{"compound": "Rh3AgB4", "space_group": "Pmm2", "method": "DFT-PBE", "average DOS within approximately ±0.2 eV of the Fermi level [states/eV per atom]": 0.612}
{"compound": "Ag₅Ge₂", "space_group": "R3̄m, No. 166", "system": "-0.5% biaxial strain in the (10-10) plane", "method": "DFT-PBEsol", "average DOS within approximately ±0.2 eV of the Fermi level [states/eV per atom]": 0.315, "elastic strain energy [meV per atom]": 0.192, "mean in-plane normal stress in the tension-positive convention [GPa]": -0.308}
{"compound": "Zr3Mn", "space_group": "P4/mmm", "method": "DFT-PBE", "average DOS within approximately ±0.2 eV of the Fermi level [states/eV per atom]": 1.322, "average electron speed at the Fermi level [10⁵ m/s]": 2.991}
{"compound": "FeCo₂Si", "space_group": "Fm3̄m, No. 225", "method": "DFT-PBEsol", "remark": "doubtful", "average DOS within approximately ±0.2 eV of the Fermi level [states/eV per atom]": 0.806, "spin polarization P close to the Fermi level [%]": -54.33, "isotropic shear modulus μ (Hill approximation) [GPa]": 89.23, "Hill-averaged Young's modulus [GPa]": 236.6, "isotropic Poisson ratio (VRH)": 0.326, "polycrystalline longitudinal sound velocity [km s⁻¹]": 6.635}
{"compound": "HfMoN2", "space_group": "P4/mmm", "method": "DFT (LDA)", "average DOS within approximately ±0.2 eV of the Fermi level [states/eV per atom]": 0.613, "average electron speed at the Fermi level [10⁵ m/s]": 5.188}
{"compound": "TiZr₂HfN₄", "space_group": "Pmm2, No. 25", "system": "+1.5% uniaxial strain along [100]", "method": "PW91", "average DOS within approximately ±0.2 eV of the Fermi level [states/eV per atom]": 0.377}
{"compound": "AgHgO", "space_group": "F4̄3m, No. 216", "method": "DFT (r2SCAN)", "average DOS within approximately ±0.2 eV of the Fermi level [states/eV per atom]": 0.230, "average electron speed at the Fermi level [10⁵ m/s]": 7.152}
{"compound": "InAg", "space_group": "C2/m, No. 12", "method": "SCAN", "average DOS within approximately ±0.2 eV of the Fermi level [states/eV per atom]": 0.302, "average electron speed at the Fermi level [10⁵ m/s]": 12.58}
{"compound": "Ni₄PtFe", "space_group": "P3m1, No. 156", "method": "DFT-PBEsol", "average DOS within approximately ±0.2 eV of the Fermi level [states/eV per atom]": 1.406, "spin polarization P close to the Fermi level [%]": -73.15, "maximum spin magnetic moment on a single atom [μB]": 2.510}
{"compound": "GeO2", "space_group": "Fm-3m", "method": "TPSS", "average DOS within approximately ±0.2 eV of the Fermi level [states/eV per atom]": 0.017}
{"compound": "L12 InPt₃", "space_group": "Pm3̄m, No. 221", "method": "DFT (LDA)", "average DOS within approximately ±0.2 eV of the Fermi level [states/eV per atom]": 0.750, "average electron speed at the Fermi level [10⁵ m/s]": 3.936}
{"compound": "simple cubic elemental silicon", "method": "WC", "average DOS within approximately ±0.2 eV of the Fermi level [states/eV per atom]": 0.428}
{"compound": "WTa₅N₃", "space_group": "Cm, No. 8", "system": "-3% biaxial strain in the (100) plane", "method": "DFT-PBE", "average DOS within approximately ±0.2 eV of the Fermi level [states/eV per atom]": 0.428, "elastic strain energy [meV per atom]": 43.82, "mean in-plane normal stress in the tension-positive convention [GPa]": -17.87}
{"compound": "Mo₄Nb₃", "space_group": "C2/m, No. 12", "method": "DFT-PBEsol", "average DOS within approximately ±0.2 eV of the Fermi level [states/eV per atom]": 0.536}
{"compound": "Si2GeSn", "space_group": "R3m", "system": "+1% uniaxial strain along [0001]", "method": "RPBE", "average DOS within approximately ±0.2 eV of the Fermi level [states/eV per atom]": 0.051}
{"compound": "zinc tin nitride (ZnSnN₂)", "space_group": "P6̄m2, No. 187", "method": "optB88-vdW", "average DOS within approximately ±0.2 eV of the Fermi level [states/eV per atom]": 0.256, "average electron speed at the Fermi level [10⁵ m/s]": 2.914}